First-principles data

Heusler SnVFe<sub>2</sub> by r2SCAN with spin–orbit coupling → magnetic anisotropy constant -0.11 MJ/m³, magnetic anisotropy energy -0.019 meV per magnetic atom
CrMgF<sub>5</sub> [P2<sub>1</sub>/c, monoclinic] by r2SCAN with spin–orbit coupling → magnetic anisotropy constant 0.042 MJ/m³, magnetic anisotropy energy 0.022 meV per magnetic atom
Al<sub>2</sub>PtIrMn<sub>2</sub>Ti<sub>2</sub> [P-4m2, tetragonal] by r2SCAN with spin–orbit coupling → magnetic anisotropy constant 1.74 MJ/m³, magnetic anisotropy energy 1.2 meV per magnetic atom
AuNiMn<sub>2</sub>N [P4/mmm, tetragonal] by r2SCAN with spin–orbit coupling → magnetic anisotropy constant 0.37 MJ/m³
VHBr<sub>4</sub> [C2/c, monoclinic] by r2SCAN with spin–orbit coupling → magnetic anisotropy constant 0.021 MJ/m³, magnetic anisotropy energy 0.023 meV per magnetic atom
FeCu3Al4 [P4/mmm] by r2SCAN with spin–orbit coupling → magnetic anisotropy constant 0.043 MJ/m³, magnetic anisotropy energy 0.027 meV per magnetic atom
YHfCo10 [Pmmm] by r2SCAN with spin–orbit coupling → magnetic anisotropy constant 2.33 MJ/m³, magnetic anisotropy energy 0.23 meV per magnetic atom, magnetic anisotropy field 5.2 T, magnetic hardness parameter 1.53, bound on the energy product 250 kJ/m³
Ca2LaNi3Pt6 [R-3m] by r2SCAN with spin–orbit coupling → magnetic anisotropy constant 0.85 MJ/m³, magnetic anisotropy energy 0.37 meV per magnetic atom
GaMn<sub>4</sub>MgC<sub>2</sub> [P-6m2, hexagonal] by r2SCAN with spin–orbit coupling → magnetic anisotropy constant 0.47 MJ/m³, magnetic anisotropy energy 0.070 meV per magnetic atom
MnRbCl<sub>2</sub>F [P4/mmm, tetragonal] by r2SCAN with spin–orbit coupling → magnetic anisotropy constant 0.043 MJ/m³, magnetic anisotropy energy 0.030 meV per magnetic atom
CaFeO2Cl [C2/m] by r2SCAN with spin–orbit coupling → magnetic anisotropy constant 0.15 MJ/m³, magnetic anisotropy energy 0.078 meV per magnetic atom
CuCoMg [Imma, orthorhombic] by r2SCAN with spin–orbit coupling → magnetic anisotropy constant 0.30 MJ/m³, magnetic anisotropy energy 0.077 meV per magnetic atom
MnHfAs [Pnma, orthorhombic] by r2SCAN with spin–orbit coupling → magnetic anisotropy constant 0.84 MJ/m³, magnetic anisotropy energy 0.25 meV per magnetic atom
Rh<sub>2</sub>CoYB [P4/mmm, tetragonal] by r2SCAN with spin–orbit coupling → magnetic anisotropy constant 0.32 MJ/m³, magnetic anisotropy energy 0.14 meV per magnetic atom
CrZrP [P4/nmm, tetragonal] by r2SCAN with spin–orbit coupling → magnetic anisotropy constant 0.31 MJ/m³, magnetic anisotropy energy 0.091 meV per magnetic atom
Ni<sub>19</sub>Y<sub>5</sub> [R-3m, rhombohedral] by r2SCAN with spin–orbit coupling → magnetic anisotropy constant 0.045 MJ/m³, magnetic anisotropy energy 0.0051 meV per magnetic atom